Computed values

formula, symmetry, functional, remark, result
tetragonal PbGe2Si5, "I-42m, no. 121", r²SCAN, -, electron band mass 0.24 mₑ
cubic intermetallic Ni2AuGa, "Fm-3m, no. 225", GAM, without LO-TO splitting, highest optical phonon frequency at Γ 230 cm-1